Calculated properties

SiO2(101) (α-cristobalite, 4.9 single silanols/nm²), band of the bend of OH bonded to Hf and Si (one mode per cell) at the reacting site after the step O-HfBr3* + H2S → O-HfBr2(SH)* + HBr (earlier: HfBr4 binds at O-H and loses Br as HBr), 1.6 nm² cell by PBEsol (remark: such values missed their lab check in r2SCAN+rVV10; the product may have lower forms) → harmonic vibrational wavenumber ν̃ 1093 cm^-1